Computed values

According to r²SCAN+rVV10, the reaction O-H* + AlMe3 → O-AlMe2* + CH4 (first ligand exchange) on α-cristobalite SiO2(101) with 2.4 OSiMe3 and 2.4 OH per nm² (1.63 nm² cell) has an ε_HOMO of the starting slab relative to the vacuum level of -6.86 eV, an energy of the slab's lowest unoccupied state relative to the vacuum level before reaction of -0.95 eV and an outward dipole moment of the cell at the transition state relative to the unreacted surface of -0.14 e Å.